- Al2TiLa3O9 [P-3m1], at 12 GPa: EV93 density of states within about 0.4 eV of the Fermi level 0.308 states/eV per atom, spin polarisation near the Fermi level 62.18 %, largest spin moment on one atom 0.656 μB
- CoCrCaC2 [I-4m2], spins parallel: r2SCAN meta-GGA density of states within about 0.4 eV of the Fermi level 0.422 states/eV per atom, spin polarisation near the Fermi level -4.77 %
- Sn3Ti5 [P63/mcm]: rev-vdW-DF2 density of states within about 0.4 eV of the Fermi level 0.979 states/eV per atom
- Ru4Nb4CN3 [Pmm2]: r2SCAN meta-GGA density of states within about 0.4 eV of the Fermi level 0.595 states/eV per atom, energy relative to the I4mm order -3.448 meV/atom